| crystal | system | theory | remark | quadrupole coupling C_Q of ⁷¹Ga [MHz] |
|---|---|---|---|---|
| amorphous indium gallium zinc oxide with an atomic ratio of In:Ga:Zn = 2:3:1 | Ga atom (bonded to 4 O at 1.80 to 1.86 Å) (the lower in coupling of 2 such), defect-free, melt-quenched sample 7 | LAK on r2SCAN geometries | such values missed their lab check; a learned potential made the glass | -8.9 |
| amorphous ternary oxide containing gallium and zinc in a mole ratio of 2 to 1 | Ga atom (bonded to 4 O at 1.81 to 1.86 Å) (the higher in coupling of 2 such), defect-free, melt-quenched sample 5 | r2SCAN with semicore states | such values missed their lab check; a learned potential made the glass | 11.7 |